The ligand transfer O* + CF4 → O-CF3* + F*, which hands F to a top Zn atom (originally bonded to 3 O) on bare wurtzite ZnO(10-10) (1.34 nm² cell) was studied in r2SCAN+rVV10, where its difference in zero-point energy between the transition state and the adsorbed state (TS minus adsorbed) equals -0.05 eV, its difference in zero-point vibrational energy between the transition state and the separated reactants equals -0.03 eV, its ZPE correction to E_ads before reaction equals 0.02 eV and its zero-point correction to ΔE_r, infinitely separated reactants to product equals 0.00 eV.
The reaction Sc (adatom) + Al (top layer) → Sc (top layer) + Al (adatom) (an adatom's exchange into the top layer) on clean AlN(10-10) (1.23 nm² cell) was studied in r2SCAN+rVV10, where its ΔZPE‡ equals -0.05 eV and its change in zero-point energy on reaction equals 0.00 eV.
Within r2SCAN+rVV10, the etch step (*Ge)2(*SiH)SiF + HF(g) → (*Ge)2SiF2 + *SiH2 (HF breaking the Si-Si dimer bond; Ge in place of two of the site's Si neighbours) on Si(100)-(2×1), with one H on each dimer atom (1.18 nm² cell) is found to have a difference in zero-point energy between the transition state and the adsorbed state (TS minus adsorbed) of -0.10 eV, a difference in zero-point vibrational energy between the transition state and the separated reactants of -0.03 eV, a ZPE correction to E_ads before reaction of 0.07 eV and a zero-point correction to ΔE_r, infinitely separated reactants to product of 0.03 eV.
The etch step (*Ge)(*GeH)(*Si)Si(OH) + H2O(g) + H2O(g) → (*GeH)(*Si)Si(OH)2 + *GeH + H2O(g) (H2O breaking the Si-Ge back bond, with a second H2O as the proton's relay) on hydrogen-passivated Si0.5Ge0.5(100)-2×1 surface with a single H bonded to every dimer atom (initial d(Si–O) = 1.66 Å, d(Si–Si) = 2.36 Å, d(Si–Ge) = 2.40 and 2.47 Å at the reacting Si, 2.40 Å bond cleaved, 1.22 nm² supercell) was studied in r2SCAN+rVV10 (remark: one random arrangement of the alloy), where its zero-point energy term ΔZPE in the reaction barrier from the adsorbed state equals -0.12 eV, its transition-state ZPVE relative to that of the separated reactants equals 0.07 eV, its ΔZPE for co-adsorption of both molecules prior to reaction equals 0.19 eV and its ΔZPE of reaction (isolated reactants to isolated products) equals 0.02 eV.
The reaction H(g) + Cl* → HCl(g) (abstraction by a radical) at a surface C atom at a step's edge on otherwise H-passivated 4H-SiC(0001) surface with bilayer-high steps (H adsorbed on a neighbouring C atom, 2.62 nm² slab cell) was studied in r2SCAN+rVV10, where its ZPE shift of the forward reaction barrier, from the adsorbed state equals -0.01 eV, its change in the transition-state energy on including ZPE, versus separated reactants equals 0.02 eV, its ZPE(adsorbed state before reaction) − ZPE(separated reactants) equals 0.02 eV and its ΔZPE of reaction (separated reactants → separated products) equals 0.13 eV.
The reaction O-H* + ZnMe2 → O-ZnMe* + CH4 (first ligand exchange) on hydroxylated In2O3 (bixbyite) (111), 3.4 bridging OH/nm^2 (1.78 nm² supercell) was studied in r2SCAN+rVV10, where its zero-point correction to the activation barrier (from an intermediate) equals -0.14 eV, its change in the transition-state energy on including ZPE, versus separated reactants equals -0.07 eV, its ZPE(adsorbed state before reaction) − ZPE(separated reactants) equals 0.03 eV and its ΔZPE of reaction (separated reactants → separated products) equals 0.03 eV.
Within r2SCAN+rVV10, the reaction O-AlMe(OiPr)* + O3 → O-Al(OiPr)(CH2-OOOH)* (oxidant's insertion; following O-H* + AlMe2(OiPr) → O-AlMe(OiPr)* + CH4; the grafted Al is bonded to one O and one OH of the surface) on low-cristobalite SiO2(101) with 4.9 single silanol groups per square nanometre (1.63 nm² supercell) is found to have a ZPE shift of the forward reaction barrier, from the adsorbed state of -0.03 eV, a change in the transition-state energy on including ZPE, versus separated reactants of 0.00 eV, a ZPE(adsorbed state before reaction) − ZPE(separated reactants) of 0.03 eV and a change in the product's energy relative to the separated reactants on including ZPE of 0.15 eV.
The reaction Ge (adatom) + In (top layer) → Ge (top layer) + In (adatom) (an adatom's exchange into the top layer) on InN(11-20) clean surface (1.40 nm² supercell) was studied in r2SCAN+rVV10, where its ΔZPE‡ equals -0.01 eV and its change in zero-point energy on reaction equals 0.01 eV.
Within r2SCAN+rVV10, the ligand transfer F* + Sn(acac)2 → acac* + SnF(acac), which hands acac to a top Al atom (originally bonded to 4 F and 2 O) on non-crystalline AlOF (1.39 nm² supercell) (remark: crowded by its periodic images; one site of one small amorphous model; the saddle covers only part of the step; the saddle may be that of another motion; the starting site has a lower form) is found to have a difference in zero-point energy between the transition state and the adsorbed state (TS minus adsorbed) of -0.01 eV and a difference in zero-point vibrational energy between the transition state and the separated reactants of -0.01 eV.
The reaction O-H* + O-ZrCl3* → (O)2ZrCl2* + HCl (later ligand exchange; following O-H* + ZrCl4 → O-ZrCl3* + HCl; the grafted Zr is bonded to one O and two OH of the surface) on hydroxyl-terminated α-Al2O3(0001), 15.3 bridging OH per nm² (1.37 nm² supercell) was studied in r2SCAN+rVV10 (remark: other bonds change too), where its ΔZPE‡ equals -0.13 eV and its difference in zero-point energy between the separated products and the reactant state (products minus reactant) equals -0.16 eV.
Within r2SCAN+rVV10, the reaction N-SiHCl2* + NH3 → N-SiHCl(NH2)* + HCl (co-reactant's ligand exchange; following N-H* + SiHCl3 → N-SiHCl2* + HCl; the grafted Si is bonded to one NH of the surface) on β-Si3N4(0001) with 6.0 NH2 and 6.0 NH per nm² (1.50 nm² cell) is found to have a ZPE shift of the forward reaction barrier, from the adsorbed state of -0.20 eV, a change in the transition-state energy on including ZPE, versus separated reactants of -0.03 eV, a ZPE(adsorbed state before reaction) − ZPE(separated reactants) of 0.17 eV and a ΔZPE of reaction (separated reactants → separated products) of -0.08 eV.
The reaction CH3* + H* → CH4(g) (recombinative desorption) at two bonded surface atoms (Ga-CH3 and As-H) on otherwise clean GaAs(111)A-2×2 (1.66 nm² supercell) was studied in r2SCAN+rVV10, where its ΔZPE‡ equals -0.07 eV and its difference in zero-point energy between the separated products and the reactant state (products minus reactant) equals 0.04 eV.
The reaction H* + H* → H2(g) (recombinative desorption) at the two atoms of one dimer (Ge-H and Ge-H) on otherwise clean Ge(001)-2x1 strained in plane by +1.5% (2.64 nm² supercell) was studied in r2SCAN+rVV10, where its ΔZPE‡ equals -0.13 eV and its difference in zero-point energy between the separated products and the reactant state (products minus reactant) equals -0.13 eV.
Within r2SCAN+rVV10, the etch step CH3Cl(g) → CH3 (on 1 O) + Cl (on 1 W) (CH3Cl breaking its C-Cl bond) on WO3(001) (monoclinic phase, bare surface) (1.08 nm² supercell) is found to have a difference in zero-point energy between the transition state and the adsorbed state (TS minus adsorbed) of -0.01 eV, a difference in zero-point vibrational energy between the transition state and the separated reactants of 0.05 eV, a ZPE correction to E_ads before reaction of 0.05 eV and a zero-point correction to ΔE_r, infinitely separated reactants to product of 0.07 eV.
The reaction O-H* + SiMe3(NMe2) → O-SiMe3* + HNMe2 (first ligand exchange) on TiN(111), with a full layer of O in the places of the next N, and H on one O in three (0.93 nm² supercell) was studied in r2SCAN+rVV10 (remark: the saddle covers only a later part of the step), where its zero-point correction to the activation barrier (from an intermediate) equals 0.02 eV and its change in the transition-state energy on including ZPE, versus separated reactants equals 0.02 eV.
Within r2SCAN+rVV10, the ligand transfer F* + Hacac → acac* + HF, which hands acac to a top Ga atom (originally bonded to 3 F and 2 O) on fluorinated β-Ga2O3 (010) surface with an F coverage of 11.6 nm⁻² (1.37 nm² supercell) (remark: the saddle may be that of another motion; the surface is metastable, as it has a lower form) is found to have a difference in zero-point energy between the transition state and the adsorbed state (TS minus adsorbed) of -0.07 eV and a difference in zero-point vibrational energy between the transition state and the separated reactants of -0.05 eV.
Within r2SCAN+rVV10, the etch step *IrO2 + *O → IrO3(g) (the Ir is an adatom, and takes O from the terrace) on Ir(111) with 3.9 O per nm² on its terrace (1.02 nm² cell) (remark: its electronic state is in doubt) is found to have a zero-point energy correction to the barrier height of -0.03 eV.
Within r2SCAN+rVV10, the reaction N-AlMe2* + NH3 → N-AlMe(NH2)* + CH4 (co-reactant's ligand exchange; following N-H* + AlMe3 → N-AlMe2* + CH4; the grafted Al is bonded to one N and one NH2 of the surface) on NH2- and H-covered AlN(10-10), each outermost Al bearing one NH2 and each outermost N one H (0.93 nm² supercell) is found to have a ZPE shift of the forward reaction barrier, from the adsorbed state of -0.13 eV, a change in the transition-state energy on including ZPE, versus separated reactants of -0.06 eV, a ZPE(adsorbed state before reaction) − ZPE(separated reactants) of 0.07 eV and a ΔZPE of reaction (separated reactants → separated products) of -0.01 eV.
Within r2SCAN+rVV10, the etch step CF4(g) → CF3 (on 1 Cu) + F (on 3 Cu) (CF4 breaking its C-F bond) on Cu (111) surface, no adsorbates (0.88 nm² supercell) is found to have a difference in zero-point energy between the transition state and the adsorbed state (TS minus adsorbed) of -0.10 eV, a difference in zero-point vibrational energy between the transition state and the separated reactants of -0.09 eV, a ZPE correction to E_ads before reaction of 0.01 eV and a zero-point correction to ΔE_r, infinitely separated reactants to product of -0.08 eV.
Within r2SCAN+rVV10, the reaction O-H* + WF6 → O-WF5* + HF (first ligand exchange) on hydroxylated monoclinic HfO2(001), with 7.6 bridging OH per nm² (cell area 1.06 nm²) (remark: other bonds change too; the saddle may be that of another motion) is found to have a zero-point correction to the activation barrier (from an intermediate) of -0.05 eV and a vibrational zero-point contribution to the saddle-point energy relative to the reactants at infinite separation of 0.08 eV.
The reaction H* + H* → H2(g) (recombinative desorption) at an adatom and the nearest rest atom (N-H and Ga-H) on GaN (0001) growth surface, 2×2, with N adatoms and H surface coverage (1.05 nm² supercell) was studied in r2SCAN+rVV10, where its ΔZPE‡ equals -0.16 eV and its difference in zero-point energy between the separated products and the reactant state (products minus reactant) equals -0.22 eV.
Within r2SCAN+rVV10, the reaction PH3(g) → PH2* + H* (dissociative adsorption) at the two atoms of one dimer (bare Si and bare Si) on bare Si(001)-2×1 surface with one Sb atom occupying the closest equivalent top-layer position that has no bond to the site (2.36 nm² supercell) (remark: the adsorbed state is at another site) is found to have a ZPE shift of the forward reaction barrier, from the adsorbed state of -0.09 eV and a ZPE(adsorbed state before reaction) − ZPE(separated reactants) of 0.09 eV.
Within r2SCAN+rVV10, the ligand transfer F* + Hacac → acac* + HF, which hands acac to a top Zr atom (originally bonded to 5 F and 3 O) on fluorinated monoclinic ZrO2(-111), with 18.0 F per nm² (1.33 nm² cell) (remark: the starting site has a lower form; the surface is metastable, as it has a lower form) is found to have a difference in zero-point energy between the transition state and the adsorbed state (TS minus adsorbed) of -0.06 eV, a difference in zero-point vibrational energy between the transition state and the separated reactants of 0.03 eV and a ZPE correction to E_ads before reaction of 0.09 eV.
The reaction SiH2Cl* → SiH2* + Cl* (decomposition of an adsorbed fragment; the group's Cl moves to a surface Si atom that is three or more bonds from its site, and its Si atom bonds to a surface Si atom that is two bonds from its site) at the two atoms of one dimer (Si-SiH2Cl and Si-Cl) on otherwise clean Si(001)-2×1, with one P atom just under the site (2.36 nm² cell) was studied in r2SCAN+rVV10, where its ΔZPE‡ equals -0.02 eV.